Computed values

Q: What does revTPSS give for Cd₂Mg₂ZnSe₅ (space group R3m, #160) (remark: doubtful: it includes the strain energy of another functional's geometry)?
A: The E_f is -0.86 eV per atom.

Q: What does DFT-PBEsol give for Zn₂NiSi (space group P6₃/mmc, #194)?
A: The E_f is -0.24 eV per atom.